Within TASK, O-deficient site (V_O) with added H close to the a-Al2O3/a-SiO2 interface (2.1 Å into the a-Al2O3 from interface 1) (remark: one site in one model; shallow levels aren't counted; the passivant doesn't stay bonded at the defect; the defect moves or rebonds away from this site; includes a wider rearrangement of the stack; its depth differs with its charge) is found to have a preferred charge state for a Fermi level at the valence band top of amorphous Al2O3 of 3 e and a stable charge q with the Fermi energy at the amorphous Al2O3 conduction-band edge of -1 e.